SrPbH6 (R-3, No. 148) / r2SCAN-L / density of states within about 0.4 eV of the Fermi level: 0.107 states/eV per atom
InVO4 (Cmcm), Ir substituting for In, 1 in 6 / HLE17 / calculated widest gap near the Fermi level: 1.821 eV / calculated gap between filled and empty levels: 1.821 eV
La4Bi2AsTe (P2/m, No. 10) / r2SCAN / volume: 34.4 Å³/atom
FeCoPt (P-6m2) / SevenNet-l3i5 (machine-learned potential) / elastic constant C44: 54.24 GPa / Poisson's ratio (Hill average): 0.366 / longitudinal speed of sound in a polycrystal: 5.753 km/s / transverse speed of sound in a polycrystal: 2.646 km/s / elastic Debye temperature: 380.7 K
La2RuAgC (P4/mmm, No. 123), Cd_Ag center, 1 in every 6 substituted / PET-MAD-S 1.6 (machine-learned potential) / substitution energy: -0.23 eV
Cd2HgSe3 (R3, No. 146), Ga_Cd center (site 2 of 2), 1 in every 8 substituted / PET-OMat-S (machine-learned potential) / substitution energy: 0.29 eV
Fr2KCdF6 (I4/m, No. 87), V_F^0 center (site 2 of 2), 30-atom cell, chemical potentials of the pure elements / SG4 (remark: doubtful: it includes the strain energy of another functional's geometry) / defect formation energy: 0.55 eV
SrAgVTe3 (P21/m, No. 11), (100)-oriented surface, film thickness 7.6 Å / HSE06 / largest spin moment on one atom: 2.244 μB